Simulation summary

reaction of adsorbed H$_{2}$O with adsorbed O to give 2 adsorbed OH on Cu(111); r2SCAN+rVV10//rev-vdW-DF2 (remark: not checked against measurements); reaction energy at infinite separation of the adsorbed species: -0.78 eV
COH* dissociation to CO* + H* on Si-terminated IrSi(011) (cell axes ordered b < a < c); rev-vdW-DF2 (remark: not checked against measurements); reaction energy at infinite separation of the adsorbed species: -1.03 eV
amorphous WO3 with 4.1 OH per nm² (a model of tungsten's native oxide), reaction [C4H12NSi]H* + Ru(EtCp)2 → [C4H12NSi]Ru(EtCp)* + EtCpH (Ru(EtCp)2 = bis(ethylcyclopentadienyl)ruthenium) at a full inhibitor layer of bis(dimethylamino)dimethylsilane (bound by SiMe2(NMe2)2 + 2 H* → SiC4H13N* + C2H7N; 2.0 per nm²), less one molecule per cell,, 1.46 nm² cell; optB88-vdW//r2SCAN+rVV10 (remark: not checked against measurements; a structure isn't fully relaxed; one patch of a glass that a learned potential made); E(separated products) − E(separated reactants): 1.88 eV
CH$_{2}$CHC* → CH$_{2}$* + CHC* on Si-terminated PtSi(011) (b < a < c); RPBE//rev-vdW-DF2 (remark: not checked against measurements); reaction energy at infinite separation of the adsorbed species: 0.62 eV
Si$_{0.5}$Ge$_{0.5}$(100)-(2×1) slab with every dimer atom bonded to a single H, etch step (*Si)2(*SiH)GeH + H2O2(g) → (*Si)2GeH(OH) + *SiH(OH) (H2O2 breaking the Ge-Si dimer bond), Ge site, starting bonds (Å): H 1.54, Si 2.40, Si 2.41, Si 2.44, cell 1.22 nm²; rev-vdW-DF2//r2SCAN+rVV10 (remark: not checked against measurements; one random arrangement of the alloy); reaction energy relative to the separated reactants: -4.38 eV
*AlHI$_{2}$ → *AlHI + *I on the Al/Ir-terminated IrAl(110) facet; RPBE//rev-vdW-DF2 (remark: this method puts whole depositions too far uphill; a bond is so stretched that an adsorbate may be little more than its pieces); reaction energy at infinite separation of the adsorbed species: -0.44 eV
fluorinated w-ZnO(10$\bar{1}$0) (11.9 F/nm²), ligand transfer F* + TiCl4 → Cl* + TiFCl3, which hands Cl to a top Zn atom (originally bonded to 4 F and 1 O), 1.34 nm² slab cell; RPBE//r2SCAN+rVV10 (remark: not checked against measurements; the surface is metastable, as it has a lower form); energy of reaction between the separated reactants and the separated products: -0.62 eV; energy change from the separated reactants to the products as adsorbed, desorption not included: 1.09 eV
dissociation of adsorbed Al(N(CH$_{3}$)$_{2}$) into adsorbed Al and adsorbed N(CH$_{3}$)$_{2}$ on Al/Sc-terminated Al$_{3}$Sc(111); r2SCAN+rVV10//rev-vdW-DF2 (remark: this method puts whole depositions too far uphill); reaction energy at infinite separation of the adsorbed species: 0.07 eV
surface reaction cyclo[CH(CH$_{2}$CH$_{3}$)CH$_{2}$CH$_{2}$CH$_{2}$CH$_{2}$](ads) → cyclo[C(CH$_{2}$CH$_{3}$)CH$_{2}$CH$_{2}$CH$_{2}$CH$_{2}$](ads) + H(ads) on Co(0001); optB88-vdW//rev-vdW-DF2 (remark: not checked against measurements); reaction energy at infinite separation of the adsorbed species: 0.66 eV
the reaction CH3C(CH)CC(CH)CH3* + O* → CH3C(C)CC(CH)CH3* + OH* on Ru(10-11); r2SCAN+rVV10//rev-vdW-DF2 (remark: not checked against measurements); reaction energy at infinite separation of the adsorbed species: 0.26 eV
the reaction SiH2Cl2* → SiH2Cl* + Cl* on Rh(211); RPBE//rev-vdW-DF2 (remark: not checked against measurements; a bond is so stretched that an adsorbate may be little more than its pieces); reaction energy at infinite separation of the adsorbed species: -2.17 eV
elementary step SiH$_{2}$F$_{2}$* + * → SiH$_{2}$F* + F* on NbSi$_{2}$(10$\bar{1}$2) with Si termination; rev-vdW-DF2 (remark: not checked against measurements); reaction energy at infinite separation of the adsorbed species: 0.07 eV
bare monoclinic HfO2(-111), ligand transfer O* + SOCl2 → O-SOCl* + Cl*, which hands Cl to a top Hf atom (originally bonded to 6 O), 1.31 nm² cell; HSE06-D3(BJ)//r2SCAN+rVV10 (remark: not checked against measurements; the ligand ends on another atom); reaction energy relative to the separated reactants: -3.30 eV
mono-F-terminated Si(100)-(2×1) (one F bonded to each dimer atom), etch step (*Si)GeF3 + *Si-F → *Si + *Si + GeF4(g) (GeF4 leaving, with a neighbour's F; once the site has reacted with 2 F2; Ge in place of the reacting Si atom), 1.18 nm² slab cell; rev-vdW-DF2//r2SCAN+rVV10 (remark: not checked against measurements); reaction energy to the adsorbed products, before desorption: 1.78 eV
GaN(0001), with three F for every four top Ga atoms, etch step *GaF2 + *N + HF(g) + H2O(g) → *GaF2-F + *N-H + H2O(g) (HF splitting its H-F bond over GaF2 and N, with H2O as the proton's relay), 1.05 nm² cell; r2SCAN+rVV10 (remark: not checked against measurements; other bonds change too; the polar slab has an unscreened field); energy of reaction between the separated reactants and the separated products: -0.97 eV
conversion of adsorbed CH$_{3}$C(O)CC(CH$_{2}$)O and adsorbed oxygen into adsorbed CH$_{3}$C(O)CC(CH)O and adsorbed OH on Mo(110); rev-vdW-DF2 (remark: not checked against measurements); reaction energy at infinite separation of the adsorbed species: 0.91 eV
glassy Si$_{4}$O$_{5}$N$_{2}$, reaction Si-N + H2O → Si-OH + H-N of one molecule with one Si-N bond, minimum over the sampled bonds of this type; rev-vdW-DF2 on r2SCAN+rVV10 geometries (remark: the same calculation in r2SCAN+rVV10 missed its lab check on reaction energies; a learned potential made the glass); ΔE$_{rxn}$ (vs. free molecule + empty glass, negative = favourable): -2.07 eV
bare W(110), reaction Mo(MeCp)(CO)2(NO) → Mo(MeCp)(CO)(NO)* + CO* (Mo(MeCp)(CO)2(NO) = dicarbonyl(methylcyclopentadienyl)(nitrosyl)molybdenum) at a full inhibitor layer of acetic acid (bound by AcOH → C2H3O2* + ½ H2; 7.4 per nm²), less one molecule per cell,, 1.48 nm² cell; r2SCAN+rVV10 (remark: not checked against measurements; other bonds change too; the inhibitors move aside, over an unknown barrier); reaction energy with the products still adsorbed, referenced to the separated reactants: -0.22 eV
*CH$_{3}$C(CH)CH$_{2}$ → *CH$_{3}$C(CH)CH + *H on the Al/Ni-terminated NiAl(110) facet; optB88-vdW//rev-vdW-DF2 (remark: not checked against measurements); reaction energy at infinite separation of the adsorbed species: 0.07 eV
SiH$_{3}$Br* → SiH$_{2}$Br* + H* on the Si-terminated tetragonal MoSi$_{2}$(112) surface; RPBE//rev-vdW-DF2 (remark: not checked against measurements); reaction energy at infinite separation of the adsorbed species: -1.10 eV
SiHN(CH$_{3}$)$_{2}$(ads) → N(CH$_{3}$)$_{2}$(ads) + SiH(ads) on ZrSi$_{2}$(021) (Si termination, axis order c < a < b); RPBE//rev-vdW-DF2 (remark: not checked against measurements); reaction energy at infinite separation of the adsorbed species: -0.45 eV
formation of Ti(N(CH$_{3}$)$_{2}$)2Cl* and AlH(CH$_{3}$)$_{2}$Cl* from Ti(N(CH$_{3}$)$_{2}$)2Cl$_{2}$* and AlH(CH$_{3}$)$_{2}$* on the Al termination of γ-TiAl(110); optB88-vdW//rev-vdW-DF2 (remark: this method puts whole depositions too far uphill; a bond is so stretched that an adsorbate may be little more than its pieces); reaction energy at infinite separation of the adsorbed species: 0.15 eV
clean Pt(111), reaction MoOCl4 → MoOCl3* + Cl*, in-plane cell area 1.07 nm²; rev-vdW-DF2//r2SCAN+rVV10 (remark: not checked against measurements; its electronic state is in doubt); reaction energy with the products still adsorbed, referenced to the separated reactants: -2.10 eV
*Mo(HCl)NCl → *MoNCl + *HCl on β-Mo$_{2}$N(001) (Mo/N-terminated); optB88-vdW//rev-vdW-DF2 (remark: this method puts whole depositions too far uphill); reaction energy at infinite separation of the adsorbed species: -0.16 eV
SiHOCH$_{3}$* → CH$_{3}$O* + SiH* on Si-terminated TaSi$_{2}$(10$\bar{1}$2); optB88-vdW//rev-vdW-DF2 (remark: not checked against measurements; the surface itself rearranges); reaction energy at infinite separation of the adsorbed species: -0.26 eV
the reaction Cu(dmap)* → Cu* + dmap* on Al-terminated θ-CuAl2(001), dmap: 1-dimethylamino-2-propoxide; r2SCAN+rVV10//rev-vdW-DF2 (remark: this method puts whole depositions too far uphill; the surface itself rearranges); reaction energy at infinite separation of the adsorbed species: -0.23 eV
GaSb(110) clean surface, reaction Mg (adatom) + Ga (top layer) → Mg (top layer) + Ga (adatom) (an adatom's exchange into the top layer), in-plane supercell area 1.58 nm²; HSE06-D3(BJ)//r2SCAN+rVV10 (remark: not checked against measurements); energy of the products relative to the reactants: 0.15 eV; reaction energy to the product at the most stable site found: 0.05 eV
reaction Ni(CH2CHCH2)(Cp)* → Ni(Cp)* + CH2CHCH2* on Si-terminated NiSi2(111); r2SCAN+rVV10//rev-vdW-DF2 (remark: this method puts whole depositions too far uphill); reaction energy at infinite separation of the adsorbed species: -1.28 eV
otherwise H-terminated Si$_{0.25}$Ge$_{0.75}$(001)-(2×1), coherently strained to Si (−3.0% strain), reaction Cl* + H* → HCl(g) (recombinative desorption) at the two atoms of one dimer (Si-Cl and Si-H), in-plane supercell area 2.36 nm²; rev-vdW-DF2//r2SCAN+rVV10 (remark: not checked against measurements; one random arrangement of the alloy); overall reaction energy, products separated: 2.69 eV
otherwise H-terminated 4H-SiC(11$\bar{2}$0), reaction CH3* + H* → CH4(g) (recombinative desorption) at two bonded surface atoms (Si-CH3 and C-H), in-plane supercell area 1.07 nm²; r2SCAN+rVV10 (remark: not checked against measurements); overall reaction energy, products separated: 2.75 eV; reaction energy to the adsorbed products, before desorption: 2.56 eV; desorption energy of the gas-phase product: 0.19 eV
dissociation of adsorbed C$_{2}$H$_{6}$ into 2 adsorbed CH$_{3}$ on the Si-terminated CoSi$_{2}$(111) surface; rev-vdW-DF2 (remark: not checked against measurements); reaction energy at infinite separation of the adsorbed species: -0.29 eV
decomposition of adsorbed CH$_{3}$N(C)CH$_{2}$ to adsorbed CH$_{3}$NC and adsorbed CH$_{2}$ on Al/Co-terminated CoAl(110); rev-vdW-DF2 (remark: not checked against measurements); reaction energy at infinite separation of the adsorbed species: -0.28 eV